Simulation summary

Within WC, a sheet of ZrSn2SeS5 (remark: doubtful) is found to have an electron affinity χ of 5.64 eV.
Within PBE, the (11-20) surface of ScAlN2 (space group R-3m) (4.6 Å film) is found to have an electron affinity χ of 3.41 eV.
A thin film exposing the (110) face of CsI (thickness t ≈ 10 Å) was studied in PBEsol, where its electron affinity χ equals 1.63 eV.
Within vdW-DF2, the Al<sub>5</sub>GaSb<sub>6</sub>(010) surface (space group Cm) (6.6 Å thick) is found to have an electron affinity χ of 4.54 eV.
A sheet of Bi2SSeTe (space group R3m, No. 160) (number of layers: 1) was studied in PBE+D3(BJ) (remark: doubtful), where its electron affinity χ equals 4.41 eV.
the Sc<sub>2</sub>InN<sub>3</sub>(001) surface (space group Immm) (19.2 Å thick) was studied in LDA, where its electron affinity χ equals 3.67 eV.
Within PBEsol, the In<sub>2</sub>GaAs<sub>3</sub>(100) surface (space group I-4m2) (4.2 Å thick) is found to have an electron affinity χ of 3.94 eV.
Within LDA, an atomically thin sheet of CrSiTeS<sub>2</sub> (remark: not the ground state) is found to have an electron affinity χ of 4.78 eV.
Within PBEsol+D3, a sheet of BiSb3S3Te3 (space group Cm) (2 layers) (remark: doubtful) is found to have an electron affinity χ of 4.55 eV.
Within r2SCAN, the thortveitite-type Zn<sub>2</sub>V<sub>2</sub>O<sub>7</sub>(110) surface (5.0 Å thick) is found to have an electron affinity χ of 5.20 eV.
A thin film exposing the (100) face of TiO<sub>2</sub> (thickness ~12 Å, Se replacing the outermost O atoms) was studied in PBEsol, where its electron affinity χ equals 5.34 eV.
the ordered AlP<sub>0.5</sub>As<sub>0.5</sub>(11-20) surface (space group P3m1) (11.9 Å thick) was studied in PBE+D3, where its electron affinity χ equals 3.73 eV.
An atomically thin sheet of GaTe was studied in r2SCAN, where its electron affinity χ equals 3.83 eV.
Within HSE06@PBE, the In<sub>2</sub>GaP<sub>3</sub>(100) surface (space group Imm2) (8.1 Å thick) is found to have an electron affinity χ of 3.69 eV.
Within HSE06@PBE, the (100) surface of LiGaS2 (space group Pmn21) (5.7 Å film) is found to have an electron affinity χ of 3.63 eV.
Within AM05, the monazite-type PbCrO<sub>4</sub>(001) surface (6.9 Å thick) (remark: doubtful) is found to have an electron affinity χ of 5.17 eV.